Calculated properties

According to r²SCAN, tetragonal SnSi₂CGe₂ [#119] (+1.6% biaxial strain in the (001) plane, other dimensions held) has a theoretical bandgap of 0.00 eV. According to DFT-LDA, zinc-blende ZnS has a theoretical bandgap of 2.13 eV. In the lab, ZnS (F-43m) shows a band gap of 3.6 eV (sphalerite, at Γ).